DFT results

| Crystal | System | Theory | Remark | Result |
|---|---|---|---|---|
| a free-standing (010) film of 6 cation layers cut from non-polar orthorhombic (Pbcn) HfO2 | indexed on a 4.9 × 5.7 × 5.2 Å cell, with 2 H2O taken up on each face per 25 Å² cell | r2SCAN+rVV10 | not checked against measurements; it may have no barrier to the lower form; sensitive to the arrangement of H; only metastable | d_1,2 (cation layers numbered from the higher-E_vac surface) 2.890 Å; d_2,3 (cation layers numbered from the higher-E_vac surface) 2.865 Å; d_3,4 (cation layers numbered from the higher-E_vac surface) 2.861 Å; d_4,5 (cation layers numbered from the higher-E_vac surface) 2.865 Å; d_5,6 (cation layers numbered from the higher-E_vac surface) 2.889 Å |
| a free-standing (01-11) film of 6 cation layers cut from hexagonal (P-3m1) La2O3 | indexed on a 3.9 × 3.9 × 6.1 Å cell, 2×1 cell, with 3 NH3 taken up on each face per 55 Å² cell | r2SCAN+rVV10 | not checked against measurements | cation interlayer distance d_1,2, counted from the surface and averaged over the two sides of the slab 2.945 Å; cation interlayer distance d_2,3, counted from the surface and averaged over the two sides of the slab 3.018 Å; cation interlayer distance d_3,4, counted from the surface and averaged over the two sides of the slab 2.952 Å |